DFT results

Q: What does r2SCAN ΔSCF give for the Sr_Hf–Cuᵢ pair in baddeleyite-type hafnium(IV) oxide (charge +1, atom: O with 1 Cu at 1.83 Å, 2 Hf at 2.07 to 2.25 Å and 1 Sr at 2.37 Å, 1.8 Å from the defect) (remark: such values missed their lab check)?
A: The core-level O 1s binding-energy shift (relative to the same site in the perfect crystal) is 0.57 eV, the core-level O 1s binding-energy shift (relative to the mean over O's sites in the perfect crystal) is 0.33 eV, the initial-state part of the O 1s shift (relative to the same site in the perfect crystal) is 1.08 eV and the final-state (screening) part of the O 1s shift (relative to the same site in the perfect crystal) is -0.51 eV.